DFT results

MACE-MPA-0 (machine-learned potential) gives NiPd$_{7}$Cu$_{2}$Ag$_{2}$ [P1] a transverse speed of sound in a polycrystal of 2.004 km/s and an elastic Debye temperature of 272.2 K.